Computed values

With r2SCAN+U, we obtain for SrZnMn(PO4)2 (space group P-1) a r.m.s. amplitude of vibration of manganese parallel to the a axis at 298 K of 0.084 Å, an rms displacement of Mn along the b axis at 298 K of 0.100 Å, a u_rms of Mn along c at 298 K of 0.089 Å, a r.m.s. amplitude of vibration of phosphorus parallel to the a axis at 298 K of 0.070 Å, an rms displacement of P along the b axis at 298 K of 0.080 Å and a u_rms of P along c at 298 K of 0.076 Å. Calculations on Dy6FeTe2 (space group P-62m) with r2SCAN+rVV10 yield a u_rms of Dy along c at 298 K of 0.097 Å, a Dy RMS displacement ⊥ c at 298 K of 0.090 Å, a u_rms of Fe along c at 298 K of 0.083 Å, a Fe RMS displacement ⊥ c at 298 K of 0.127 Å, a u_rms of Te along c at 298 K of 0.087 Å and a Te RMS displacement ⊥ c at 298 K of 0.087 Å. Calculations on MgZnCoF6 (space group P-31c) with r2SCAN+U yield a u_rms of Mg along c at 298 K of 0.078 Å, a Mg RMS displacement ⊥ c at 298 K of 0.080 Å, a u_rms of Zn along c at 298 K of 0.097 Å, a Zn RMS displacement ⊥ c at 298 K of 0.077 Å, a u_rms of Co along c at 298 K of 0.096 Å and a Co RMS displacement ⊥ c at 298 K of 0.074 Å. With r2SCAN+rVV10, we obtain for Cd(OH)2 (space group P-3m1) a u_rms of Cd along c at 298 K of 0.125 Å, a Cd RMS displacement ⊥ c at 298 K of 0.089 Å, a u_rms of O along c at 298 K of 0.108 Å, an O RMS displacement ⊥ c at 298 K of 0.106 Å, a u_rms of H along c at 298 K of 0.125 Å and a H RMS displacement ⊥ c at 298 K of 0.225 Å. Calculations on MgV(CO3)2 (space group R-3) with r2SCAN+U yield a u_rms of O along c at 298 K of 0.092 Å and an O RMS displacement ⊥ c at 298 K of 0.072 Å. With r²SCAN, we obtain for PdPtF6 (space group P21/c) a r.m.s. amplitude of vibration of palladium parallel to the a axis at 298 K of 0.094 Å, an rms displacement of Pd along the b axis at 298 K of 0.092 Å, a u_rms of Pd along c at 298 K of 0.098 Å, a r.m.s. amplitude of vibration of platinum parallel to the a axis at 298 K of 0.088 Å, an rms displacement of Pt along the b axis at 298 K of 0.086 Å and a u_rms of Pt along c at 298 K of 0.090 Å. Calculations on Sr2Mn2O5 (space group Pbam) with r2SCAN+U yield a r.m.s. amplitude of vibration of strontium parallel to the a axis at 298 K of 0.079 Å, an rms displacement of Sr along the b axis at 298 K of 0.075 Å, a u_rms of Sr along c at 298 K of 0.069 Å, a r.m.s. amplitude of vibration of manganese parallel to the a axis at 298 K of 0.059 Å, an rms displacement of Mn along the b axis at 298 K of 0.061 Å and a u_rms of Mn along c at 298 K of 0.055 Å. With r²SCAN, we obtain for kesterite-type copper zinc germanium selenide a u_rms of Cu along c at 298 K of 0.126 Å, a Cu RMS displacement ⊥ c at 298 K of 0.127 Å, a u_rms of Zn along c at 298 K of 0.113 Å, a Zn RMS displacement ⊥ c at 298 K of 0.115 Å, a u_rms of Ge along c at 298 K of 0.090 Å and a Ge RMS displacement ⊥ c at 298 K of 0.092 Å.